DFT results

P63/mmc LaSeF(10-10) on Fm-3m CaS(100) by r²SCAN+rVV10 with HSE06 band edges => VBO (LaSeF relative to CaS) -0.155 eV, CBO (LaSeF relative to CaS) -1.10 eV
tetragonal MgAs4(101)/orthorhombic LaAsTe(100) heterointerface by r²SCAN+rVV10 with HSE06 band edges => VBO (MgAs4 relative to LaAsTe) -0.137 eV, CBO (MgAs4 relative to LaAsTe) 0.811 eV
cubic CdS(110)/cubic BaSnO3(110) heterointerface, lattice match 3 by r²SCAN+rVV10 with HSE06 band edges => VBO (CdS relative to BaSnO3) 1.23 eV, CBO (CdS relative to BaSnO3) 0.751 eV
tetragonal SnO2(100)/hexagonal MoTe2(0001) heterointerface by r²SCAN+rVV10 with HSE06 band edges => VBO (SnO2 relative to MoTe2) -3.33 eV, CBO (SnO2 relative to MoTe2) -1.69 eV
cubic YN(100)/hexagonal CdS(11-20) heterointerface by r²SCAN+rVV10 with HSE06 band edges => VBO (YN relative to CdS) 0.593 eV, CBO (YN relative to CdS) -0.534 eV
tetragonal BaTiO3(110)/cubic ZrO2(110) heterointerface by r²SCAN+rVV10 with HSE06 band edges => VBO (BaTiO3 relative to ZrO2) -0.179 eV, CBO (BaTiO3 relative to ZrO2) -1.89 eV
orthorhombic Ag2BaSnS4(010)/cubic Ge(111) heterointerface by r²SCAN+rVV10 with HSE06 band edges => VBO (Ag2BaSnS4 relative to Ge) -0.480 eV, CBO (Ag2BaSnS4 relative to Ge) 0.169 eV
stannite Cu2CdGeTe4(001)/cubic Ge(100) heterointerface by r²SCAN+rVV10 with HSE06 band edges => VBO (Cu2CdGeTe4 relative to Ge) -0.320 eV, CBO (Cu2CdGeTe4 relative to Ge) -0.466 eV
tetragonal BaZrN2(001)/orthorhombic CsPbBr3(010) heterointerface by r²SCAN+rVV10 with HSE06 band edges => VBO (BaZrN2 relative to CsPbBr3) 0.520 eV, CBO (BaZrN2 relative to CsPbBr3) 0.836 eV
R-3m B6O(0001) on P2/c InTaO4(010) by r²SCAN+rVV10 with HSE06 band edges => VBO (B6O relative to InTaO4) 1.85 eV, CBO (B6O relative to InTaO4) -0.702 eV
rhombohedral RbYS2(0001)/orthorhombic Ag2BaSnSe4(010) heterointerface by r²SCAN+rVV10 with HSE06 band edges => VBO (RbYS2 relative to Ag2BaSnSe4) 0.600 eV, CBO (RbYS2 relative to Ag2BaSnSe4) 2.95 eV
rhombohedral Ba2NF(10-14)/tetragonal BiOCl(001) heterointerface by r²SCAN+rVV10 with HSE06 band edges => VBO (Ba2NF relative to BiOCl) 3.53 eV, CBO (Ba2NF relative to BiOCl) 2.00 eV
rhombohedral CuInO2(11-20)/cubic GaAs(110) heterointerface by r²SCAN+rVV10 with HSE06 band edges => VBO (CuInO2 relative to GaAs) -0.882 eV, CBO (CuInO2 relative to GaAs) -0.501 eV
Pnma BaCu2S2(001) on Pnma LaScO3(111) by r²SCAN+rVV10 with HSE06 band edges => VBO (BaCu2S2 relative to LaScO3) 2.20 eV, CBO (BaCu2S2 relative to LaScO3) -1.61 eV
I41/amd ZrSiO4(110) on P4/nmm ThOSe(001) by r²SCAN+rVV10 with HSE06 band edges => VBO (ZrSiO4 relative to ThOSe) -3.18 eV, CBO (ZrSiO4 relative to ThOSe) 2.00 eV
cubic Rb2Se(110)/cubic AlAs(110) heterointerface by r²SCAN+rVV10 with HSE06 band edges => VBO (Rb2Se relative to AlAs) -1.11 eV, CBO (Rb2Se relative to AlAs) -0.463 eV
P-3m1 Ge2Sb2Te5(0001) on R-3c TeO3(01-12) by r²SCAN+rVV10 with HSE06 band edges => VBO (Ge2Sb2Te5 relative to TeO3) 2.42 eV, CBO (Ge2Sb2Te5 relative to TeO3) -0.395 eV
cubic PbS(100)/rhombohedral CrCl3(0001) heterointerface by r²SCAN+rVV10 with HSE06 band edges => VBO (PbS relative to CrCl3) 3.44 eV, CBO (PbS relative to CrCl3) -0.0283 eV
cubic C(110)/trigonal GeO2(10-11) heterointerface by r²SCAN+rVV10 with HSE06 band edges => VBO (C relative to GeO2) 0.890 eV, CBO (C relative to GeO2) 0.763 eV
cubic BP(110)/cubic Dy2O3(110) heterointerface by r²SCAN+rVV10 with HSE06 band edges (remark: 4f levels left out) => VBO (BP relative to Dy2O3) 2.72 eV, CBO (BP relative to Dy2O3) -0.819 eV
tetragonal Ba4Sb2O(101)/β-BaO2H2(10-1) heterointerface by r²SCAN+rVV10 with HSE06 band edges => VBO (Ba4Sb2O relative to BaO2H2) 3.89 eV, CBO (Ba4Sb2O relative to BaO2H2) -1.64 eV
P-3m1 Ge2Sb2Te5(0001) on Fd-3m Si(110), fit 2 by r²SCAN+rVV10 with HSE06 band edges => VBO (Ge2Sb2Te5 relative to Si) 0.829 eV, CBO (Ge2Sb2Te5 relative to Si) 0.0456 eV
α-B6O(01-12)/4H SiC(11-20) heterointerface by r²SCAN+rVV10 with HSE06 band edges => VBO (B6O relative to SiC) 0.0110 eV, CBO (B6O relative to SiC) -0.327 eV
tetragonal HgI2(001)/aragonite-type NdBO3(101) heterointerface by r²SCAN+rVV10 with HSE06 band edges (remark: 4f levels left out) => VBO (HgI2 relative to NdBO3) 0.413 eV, CBO (HgI2 relative to NdBO3) -4.24 eV
orthorhombic SrGa2Te4(010)/TiO2(110) [P42/mnm] heterointerface by r²SCAN+rVV10 with HSE06 band edges => VBO (SrGa2Te4 relative to TiO2) 2.82 eV, CBO (SrGa2Te4 relative to TiO2) 0.293 eV
cubic ZnGa2O4(100)/cubic Ge(100) heterointerface by r²SCAN+rVV10 with HSE06 band edges => VBO (ZnGa2O4 relative to Ge) -3.57 eV, CBO (ZnGa2O4 relative to Ge) 0.179 eV
cubic MgAl2O4(100)/orthorhombic SrBi2Ta2O9(100) heterointerface by r²SCAN+rVV10 with HSE06 band edges => VBO (MgAl2O4 relative to SrBi2Ta2O9) -0.142 eV, CBO (MgAl2O4 relative to SrBi2Ta2O9) 3.39 eV
hexagonal WS2(0001)/trigonal Ge2Sb2Te5(0001) heterointerface by r²SCAN+rVV10 with HSE06 band edges => VBO (WS2 relative to Ge2Sb2Te5) -0.770 eV, CBO (WS2 relative to Ge2Sb2Te5) 0.401 eV
R-3m RbSmO2(10-14) on P42/mnm TiO2(110) by r²SCAN+rVV10 with HSE06 band edges (remark: 4f levels left out) => VBO (RbSmO2 relative to TiO2) 1.98 eV, CBO (RbSmO2 relative to TiO2) 3.49 eV
cubic CdTe(110)/orthorhombic GeAsSe(001) heterointerface by r²SCAN+rVV10 with HSE06 band edges => VBO (CdTe relative to GeAsSe) 0.529 eV, CBO (CdTe relative to GeAsSe) -0.457 eV
hexagonal K3Sb(0001)/hexagonal MoSe2(0001) heterointerface, lattice match 2 by r²SCAN+rVV10 with HSE06 band edges => VBO (K3Sb relative to MoSe2) 0.895 eV, CBO (K3Sb relative to MoSe2) 0.362 eV
rhombohedral CaSnF6(01-12)/rhombohedral CaPtF6(01-12) heterointerface by r²SCAN+rVV10 with HSE06 band edges => VBO (CaSnF6 relative to CaPtF6) -2.26 eV, CBO (CaSnF6 relative to CaPtF6) 1.07 eV